First-principles data

FeAlGe in P4/nmm, No. 129 was studied in TPSS (remark: doubtful: it includes the strain energy of another functional's geometry), where its ΔHf equals -0.3 eV atom⁻¹.
B5N3As2 in Cm was studied in LAK, where its calculated Eg equals 0.5 eV.
Mn₆PtPd in Fm3̄m, No. 225 was studied in v2-sregTM, where its calculated Eg equals 0.0 eV.
Within DFT-LDA, Zr₅Mn₄Ru in P4/mmm, No. 123 (in the unit cell of Nb₅Mn₄Ru) (remark: doubtful) is found to have a net magnetization of 0.0 μB per atom.